r2SCAN predicts that Re located at the Σ5 (001) twist grain boundary of fcc Rh (one segregated atom for every 0.72 nm² of boundary) (remark: not checked against measurements) has a free-surface segregation energy, ΔE_seg^FS, relative to substitutional solute in bulk Rh, for the lowest-energy site on either fracture surface (negative = segregation favored) of -0.32 eV. r2SCAN predicts that Ru at the Rh/β-Si₃N₄ coincidence phase boundary, (111) plane of Rh against (0001) plane of β-Si₃N₄ (one solute per 1.56 nm² of interface, lattice-matched at 25:3 surface cells with a 30° twist, mismatch strain of 2% and 2% taken up by Si₃N₄) (remark: not checked against measurements; an idealized interface, with no sites tried inside the Si3N4; the host has moments that may be an artifact; the fracture surfaces are metastable; includes a transfer of charge that parted faces wouldn't have) has a free-surface segregation energy of a solute from a substitutional site in bulk Rh to the Si₃N₄ fracture surface (negative if bound) of 1.38 eV.